Simulation summary

| Formula | Symmetry | System | Method | Remark | Result |
|---|---|---|---|---|---|
| Ru_2 on clean Si(100)-p(2×2) with buckled dimers | - | putative ground state, reactive adsorption included | rev-vdW-DF2 | the same calculation in r2SCAN+rVV10 missed its lab check; an atom lies within the surface; the lowest form lies wholly beneath the top layer; it reacts with the surface, and a lower structure may well be missing | energy released per atom when isolated adatoms aggregate into the cluster (positive if exothermic) -0.70 eV; formation energy per atom with respect to bulk metal 0.16 eV; per-atom atomisation energy of the adsorbed cluster into gas-phase atoms, leaving the clean slab 7.00 eV |
| amorphous In-Ga-Zn oxide (In:Ga:Zn = 1:4:1) | - | In atom (neighbours O at 2.12, 2.12, 2.50, 2.58 and 2.65 Å; H at 2.02 Å; nearest metal Ga at 3.03 Å; 1.86 Å from the defect) with the most spin in its sphere at an O vacancy holding one H (charge 0; as H on metal; the missing O was bonded to 1 In, 1 Ga and 1 Zn; nearest metals In at 1.9 Å, Ga at 1.9 Å, Zn at 2.3 Å, Ga at 3.5 Å and Ga at 3.7 Å) | r²SCAN | a learned potential made the glass; it may ionize in a larger cell; this form is never the stable one in HSE06 | integrated s spin density within the atom's PAW sphere 0.169 electrons; np↑ − np↓ within the atomic PAW sphere 0.033 electrons; on-site d spin population (PAW sphere) -0.002 electrons |
| bixbyite In2O3 | Ia-3 | Zn on In's site next to Zr on In's site, charge +1, spin 1/2, on the In site with 6 O at a mean 2.19 Å and the In site with 6 O at a mean 2.19 Å, about C1 symmetry, nucleus: In with 6 O at 2.14 to 2.27 Å, 2.27 Å from the atom with the most spin | r²SCAN on HSE06 geometries | the isotropic part lacks core polarization | indium-115 isotropic HFC constant -57.7 MHz; ¹¹⁵In anisotropic HF coupling A_aniso (A∥ = A_iso + 2A_aniso) -1.92 MHz |
| β-Si3N4(0001) functionalized with OH at 6.0/nm² and NH at 6.0/nm² | - | band of the O-H stretch of hydrogen-bonded OH bonded to Si (one mode per cell) at the reacting site after the step O-H* + SiMe3(NMe2) → O-SiMe3* + HNMe2, cell area 1.5 nm² | r²SCAN+rVV10 | not checked against measurements; the product may have lower forms | IR intensity per cell from the dynamic dipole normal to the surface 2.7 km/mol |
| HCl (one molecule) on free-standing h-BN monolayer with a mono-H-terminated 13-atom pore (the three rings about one B, 9 rim atoms) | - | - | RPBE-D3(0) on r²SCAN+rVV10 geometries | r2SCAN+rVV10 missed its lab check on the few such cases measured; partly strain, at r2SCAN+rVV10's lattice constant | energy barrier Eb for crossing the membrane from the physisorption well 0.034 eV |
| clean W-terminated WC(0001) surface with an adsorbed Sb_4 cluster | - | most favorable adsorption geometry found, cluster unreacted with the surface | PBEsol | the same calculation in r2SCAN+rVV10 missed its lab check; a larger cell may hold a lower, longer shape | energy released per atom when isolated adatoms aggregate into the cluster (positive if exothermic) 0.10 eV; energy required to detach a single atom from the cluster onto the bare surface as an isolated adatom 0.11 eV; per-atom atomisation energy of the adsorbed cluster into gas-phase atoms, leaving the clean slab 4.91 eV; fragmentation energy, N → 2 + 2 atoms, both fragments adsorbed 0.28 eV |
| the third transition state in the aqueous cleavage of the Si-B bond of SiF3-BH3⁻ (a cluster model of boron-doped silicon) by water | - | 3 further explicit waters, in pure water, associative path; at this point: Si-B breaks | ωB97M-V/SMD//B3LYP-D4 | - | Si–B(leaving group) Wiberg bond index 0.20; IAO charge on the central Si atom 2.00 e; charge of the departing B atom in the intrinsic atomic orbital basis -0.37 e |
| amorphous indium gallium oxide with an atomic In:Ga ratio of 2:1 | - | O atom (neighbours In at 2.08 Å (which has 6 O), In at 2.11 Å (6 O), In at 2.26 Å (7 O)), defect-free, melt-quenched sample 2, broadened by 1 eV, energy scale aligned to the experimental peak of ZnO | LAK with a full core hole on r²SCAN geometries | not checked against measurements; a learned potential made the glass | absolute height of the 1st of 4 peaks in the oxygen K-edge absorption spectrum 1.21 Mb; O K-edge XAS intensity at the top of peak 2 of 4 (as a cross section) 0.57 Mb; O K-edge absorption cross section at the 3rd of 4 peaks 0.63 Mb; σ_peak (O K-edge, peak 4 of 4) 0.48 Mb |
| atomic H adsorbed on Mo(321) precovered with 7.2 Cl per nm² | - | 1.11 nm² cell | optB88-vdW//rev-vdW-DF2 | the same calculation in rev-vdW-DF2 missed its lab check on clean surfaces | ΔEf (vs. H2(g)) -0.52 eV; change in adsorption energy relative to the clean surface (positive = weaker binding) 0.23 eV |
| N in-diffusion at Al-terminated RuAl(100) | - | θ_N = 5.6 nm⁻² (4 atoms/cell), least-bound atom, IS: lowest subsurface minimum at depth ≤ 2.15 Å, FS: lowest minimum at depth 2.15–4.3 Å, rest of the adlayer still adsorbed | r²SCAN+rVV10 on rescaled rev-vdW-DF2 geometries | not checked against measurements; metastable, as a structure with another adatom moved lies lower; a lower minimum on the outer side makes the barrier from there higher; not the effective barrier, as the route passes a lower minimum that would trap the atom | transition-state energy relative to the initial state, excluding zero-point energy 1.67 eV |
| an O vacancy with added N near the interface of amorphous HfO2 on amorphous InGa3Zn2O8 | - | 1.0 Å into the amorphous HfO2 from interface 1 | HSE06 | one site in one model; the defect moves or rebonds away from this site | q_IAO(N), charge state +4 0.12 e |
| Al(CH3)3* → Al(CH3)2* + CH3* on Ta-precovered, Al-terminated Al3Ta(110) (17.9 Ta/nm²) | - | surface cell area 1.4 nm² | RPBE//rev-vdW-DF2 | this method puts whole depositions too far uphill; an adsorbed state may be short-lived; it may split as it lands | ΔrE for separately adsorbed species -0.84 eV |
| non-crystalline In–Ga–Zn oxide with [In]:[Ga]:[Zn] = 2:1:2 | - | In atom (with a share of the trapped electrons; neighbours O at 2.18 and 2.19 Å; nearest metal Zn at 3.06 Å; 3.56 Å from the defect) at interstitial H (charge -1; as a hydroxyl; nearest metals Zn at 2.4 Å, In at 2.5 Å, Zn at 2.6 Å, Zn at 3.0 Å and In at 3.0 Å) | LAK ΔSCF on r²SCAN geometries | not checked against measurements; a learned potential made the glass; it may ionize in a larger cell; metals trap two of the electrons, and in HSE06 such forms are almost never as stable as charge +1; includes a lasting rearrangement of the glass; without the cell's charged background, about 0.2 eV higher per unit of positive charge | indium 3d core-level binding energy minus its mean value in the film without defects -0.52 eV |
| zinc blende gallium arsenide | - | B_Ga-V_Ga, charge -1, spin 1, about Cs symmetry, nucleus: As with 1 B at 2.12 Å and 2 Ga at 2.50 Å, with the most spin | PBEsol on HSE06 geometries | the isotropic part lacks core polarization; in a test radical the isotropic part was over 25% off the all-electron value | Fermi contact hyperfine constant of ⁷⁵As 117 MHz; ⁷⁵As anisotropic hyperfine constant b (A∥ = a + 2b) 46.1 MHz |
| zero-bias MIM junction of FE ZrO2(111) (Pca2_1) with Ru(0001) on both sides | - | 6 cation planes thick, hcp Ru strained to fit the film, abrupt single-domain model, polarization counted from cubic fluorite, with 1/2 O added and 1/2 H added for each outermost cation at its top interface, at the bottom electrode | LDA on r²SCAN+rVV10 geometries | the same calculation in r2SCAN+rVV10 missed its lab check; includes any change in the interface's bonding | electron barrier change ΔΦn upon polarization switching (away from the electrode minus toward it) -0.18 eV |
| wurtzite ZnO(10-10) fluorinated to 11.9 F/nm² | - | surface Zn atom (bonded to 2 F and O, and to C of the adsorbate; 1.2 Å below the adsorbate-free surface's top heavy atom) beside reacted AlMe2Cl (split into C2H6Al (on F, O and Zn) and Cl (on Zn)), 0.75 nm⁻² coverage | PBEsol ΔSCF on r²SCAN+rVV10 geometries | its lab check passed, but had no case like this; the surface is metastable, as it has a lower form; other products may be lower | ΔEB(Zn 2p3/2) relative to the substrate line 0.33 eV |
| reaction Ir(MeCp)(chd)* + O* → Ir(MeCp)* + cyclo[CH(O)CHCH2CH2CHCH]* on Ir(111) precovered with 5.0 O per nm² | - | 1.61 nm² cell, chd: 1,3-cyclohexadiene | optB88-vdW//rev-vdW-DF2 | the same calculation in rev-vdW-DF2 missed its lab check on clean surfaces' barriers; the path may rise further; only an estimate, as no saddle converged | transition-state energy relative to the separately adsorbed reactants 0.80 eV |
| conversion of adsorbed CH3OH to adsorbed CH3O plus adsorbed hydrogen on Rh(111) covered beforehand by 1.3 hfac per nm² | - | 1.57 nm² cell, hfac: hexafluoroacetylacetonate | harmonic transition-state theory on RPBE//rev-vdW-DF2 | the barrier may be too high, as the path starts above the reactants' lowest state | log10 of the rate constant of the forward reaction in s⁻¹ at 200 °C 1.6; log10 of the rate constant of the forward reaction in s⁻¹ at 300 °C 3.7; log10 of the rate constant of the forward reaction in s⁻¹ at 400 °C 5.2; log₁₀(k_−1/s⁻¹), reverse step, per site with θ = 1 for each reacting adsorbate, T = 300 °C 4.9 |
| (Ga, Ta) co-doped SrHfO3 perovskite (1 Ga and 1 Ta on Hf sites per 8 f.u.) | - | minimum-energy configuration among those sampled, fully optimized, P-1 symmetry, a ≤ b ≤ c in pseudocubic notation | r²SCAN+rVV10 | this method missed its lab check | fractional soft-mode contribution to ε_ion along a 0.07 |
| ferroelectric orthorhombic hafnium oxide | - | Sc_Hf-V_O, charge +2, spin 1/2, on the O site with 3 Hf at a mean 2.10 Å, about C1 symmetry, nucleus: O with 3 Hf at 2.10 to 2.14 Å, 2.59 Å from the atom with the most spin | DD-PBE0 on HSE06 geometries | the electron may be partly the host's own | isotropic ¹⁷O HFCC -6.34 MHz; electron–nuclear dipolar coupling constant T for ¹⁷O (A∥ = A_iso + 2T) -6.80 MHz; quadrupolar coupling constant χ of oxygen-17 1.12 MHz; N↑ − N↓ in the atom's Voronoi cell 0.037 electrons |
| cleavage of the Ge–O bond by H3PO4 in water for the Ge(SiH3)3-OH cluster model of SiGe | - | microsolvated by 3 additional H2O, c(etchant) = 1 mol/L, direct path without an adduct | LC-ωPBE-D3(BJ)/SMD//B3LYP-D4 | this method missed its lab check | activation free energy at 25 °C (largest rise from the reactants or any earlier minimum) 45.9 kJ mol⁻¹; log10 of the Eyring rate constant per bond (s⁻¹) at 25 °C and 1 M etchant 4.7 |
| the gas-phase abstraction Rh(C2H4)2(acac) + O → Rh(CH3C(O)CHC(CH2)O)(C2H4)2 + OH | - | acac: acetylacetonate | PW6B95-D3(BJ)//ωB97X-D3(BJ) | the same calculation in ωB97M-V missed its lab check on transition metals' reaction enthalpies | ΔH_rxn at 298 K -38.4 kJ mol⁻¹ |
| Mg-substituted AlSb (F-43m, 3.12% Mg occupancy on the Al site, 5.4×10²⁰ cm⁻³) | - | periodic impurity array (q = 0), undoped r2SCAN+rVV10 latt. params., w/o SOC | HSE06 on r²SCAN geometries | this method missed its lab check | computed Eg(charged) − Eg(neutral) for the undoped host with as many holes in jellium 0.001 eV; hole optical effective mass (undoped host, same hole concentration, jellium background) 0.412 m₀; unscreened plasma energy of the undoped host at the same hole concentration with a jellium background 1.34 eV |
| H/W(110) at a coverage of 4.7 atoms/nm² | - | recoil ejection of WH from the surface, WH kicked as a unit along the outward surface normal, shared ligands included, bound by 10 W-W, 1 W-H and 2 H-W bonds, W 1.11 Å below the topmost atom, 0.85 nm² supercell, T = 0 K | r²SCAN+rVV10 on r²SCAN geometries | the same calculation in r2SCAN missed its lab check on differences between elements' cohesive energies | frozen-fragment dissociation energy for loss of neutral WH 11.19 eV |